According to DFT-HSE06, Li7N2F (R3m) has a mean atomic volume of 9.7 Å³ per atom.